[r2SCAN+rVV10] non-crystalline GeS2, reaction Ge-S + HBr → Ge-Br + H-S of one molecule with one Ge-S bond, pre-reaction complex at one 2.21 Å bond chosen for a low-energy transition state, attacked Ge bonded to 4 S, leaving S bonded to 2 Ge, Ge–S–Ge angle 99° (remark: a learned potential made the glass): net atomic charge on the attacked Ge (Bader) = 1.39 e, net Bader charge on the departing S = -0.69 e, net Bader charge on the reacting molecule's Br = -0.24 e, Bader charge on the transferred H atom = 0.21 e
[r2SCAN+rVV10] non-crystalline GeSe, reaction Ge-Se + CH3OH → Ge-OCH3 + H-Se of one molecule with one Ge-Se bond, at one 2.41 Å bond picked for a low transition state and for a low product, with the attacked Ge bonded to 1 Se and 3 Ge, and the leaving Se to 2 Ge at an angle of 113° to the bond, before the molecule comes (remark: a learned potential made the glass): net atomic charge on the attacked Ge (Bader) = 0.29 e, net Bader charge on the departing Se = -0.61 e
[r2SCAN+rVV10] non-crystalline GeSe2, reaction Ge-Se + H2 → Ge-H + H-Se of one molecule with one Ge-Se bond, single typical site, bond length 2.37 Å, target Ge coordination: 4 Se, leaving Se coordination: 2 Ge, bond angle at Se: 98°, molecule alongside but not yet reacted (remark: a learned potential made the glass): net atomic charge on the attacked Ge (Bader) = 0.99 e, net Bader charge on the departing Se = -0.49 e, atoms-in-molecules (AIM) net charge of the molecule's attacking hydrogen = -0.02 e, Bader charge on the transferred H atom = 0.00 e